First-principles data

r2SCAN with half a core hole predicts that an O atom (neighbours Ga at 1.78 Å (which has 4 O), Ga at 1.95 Å (5 O), Ga at 1.96 Å (5 O)) in amorphous phase of InGaZnO$_{4}$ (270 K/ps quench) (quenched, defect-free, sample ID 7, 1 eV broadening applied, energy calibrant: measured ZnO peak) (remark: such values missed their lab check; a learned potential made the glass) has a X-ray absorption onset E$_{onset}$ at the O K edge (0.25 Mb criterion) of 532.92 eV, an O K-edge absorption centroid position in the 528–548 eV window of 539.30 eV, a location of the 1st of 4 maxima in the O K-edge absorption cross-section of 535.4 eV, an E$_{peak}$ (O K-edge XAS, 2nd of 4 peaks) of 537.7 eV, an O K-edge absorption peak energy (3rd of 4 peaks) of 540.4 eV and an O K-edge XAS peak position (4th of 4 peaks) of 544.0 eV.